DFT results

Task: estimate the r2SCAN meta-GGA result for the CuPt-type InAlP2(11-20) surface (10.0 Å film).
Answer: calculated band-gap energy 1.36 eV
Measurements on Al0.5In0.5P (alloy, F-43m) find a smallest direct gap of 2.61 eV (film, 6e+17 carriers per cm³, p-type cladding layer in laser structure, photoreflectance).